First-principles data

When Ag$_2$ZnSiSe$_4$ (space group I$\bar{4}$) is calculated with MACE-MPA-0 (machine-learned potential), the modulus of rigidity (Hill average) is 13.56 GPa, the isotropic Young's modulus in the Voigt–Reuss–Hill (VRH) scheme is 37.26 GPa, the elastic stiffness constant C$_{11}$ is 69.68 GPa, the elastic stiffness constant C$_{12}$ is 45.87 GPa, the elastic stiffness constant C$_{13}$ is 41.73 GPa and the elastic stiffness constant C$_{33}$ is 52.83 GPa. When ordered Ba$_{0.5}$Sr$_{0.5}$Bi$_3$ (space group P4/mmm) is calculated with DFT-PBEsol, the electronic density of states near the Fermi level (within about 0.4 eV) is 0.557 states/eV per atom. When the (100) surface of cotunnite-type CaH2 (space group Pnma) (5.9 Å film) is calculated with r²SCAN+D4, the ionization potential is 5.79 eV. When the (11-20) surface of CdHgZn3S5 (space group R3m) (5.9 Å film) is calculated with DFT-PBE, the ionization potential is 6.01 eV.